Q: What does PET-OMAD-S (machine-learned potential) give for Hg₂CdSe₃ (Cc)?
A: The K0 is 50 GPa.

Task: estimate the r²SCAN result for Ta_Zr in Rh₅ZrSc₄ (P4/mmm) (substituted fraction x = 1/4).
Answer: substitution energy E_sub 1.08 eV

Q: What does r²SCAN give for V_Te (q = 0) (3-fold site) in Nb₂Te₃ (P2₁/m) (30 atoms/cell)?
A: The density of electronic states g(E) within roughly 0.4 eV on either side of the Fermi level is 0.523 states/eV per atom.

Q: What does mBEEF give for Al_As (site 2 of 2) in Sc₈As₃Se₄ (C2/m) (substituted fraction x = 1/6)?
A: The density of electronic states g(E) within roughly 0.4 eV on either side of the Fermi level is 0.463 states/eV per atom.

Task: estimate the r²SCAN result for a neutral As-on-Na antisite in KNa2AsS4 (I-42m) (32-atom cell, from the pure elements).
Answer: E_form 4.00 eV

Q: What does AM05 give for the (110) MgBa₅ surface (P4/mmm) (6.1 Å thick) (remark: doubtful)?
A: The density of electronic states g(E) within roughly 0.2 eV on either side of the Fermi level is 1.065 states/eV per atom.

Q: What does PET-OMat-S (machine-learned potential) give for Pt substituting for Au in Ca2AuCu3Ge4 (P-4m2) (1 in 4)?
A: The substitution energy E_sub is -0.84 eV.

Task: estimate the r²SCAN result for V_Ge (q = 0) in NiGe₂ (Fm3̄m) (24 atoms/cell).
Answer: density of electronic states g(E) within roughly 0.4 eV on either side of the Fermi level 0.365 states/eV per atom